Simulation summary

Task: estimate the TPSS result for Ge5Si2C (P3m1) (remark: doubtful).
Answer: average DOS within approximately ±0.2 eV of the Fermi level 0.061 states/eV per atom

Q: What does LDA (VWN) give for face-centered cubic Au?
A: The average DOS within approximately ±0.2 eV of the Fermi level is 0.285 states/eV per atom and the avg. Fermi velocity vF is 13.32 10⁵ m/s.